First-principles data

the rubidium nickel fluoride Rb₂NiF₆ [#225] was studied in r2SCAN+U, where its bulk modulus equals 22 GPa.

PbGe(PO₄)₂ [#15] was studied in r2SCAN, where its bulk modulus equals 79 GPa.